{"formula": "CoVO4", "sg": "Cmmm", "case": "+2% biaxial strain in the (100) plane, other dimensions held", "xc": "MS2", "density of states within about 0.2 eV of the Fermi level [states/eV per atom]": 0.265}
{"formula": "FeZrS2", "sg": "Pmma, no. 51", "xc": "r2SCAN", "remark": "not the ground state", "energy of formation [eV/atom]": -1.09}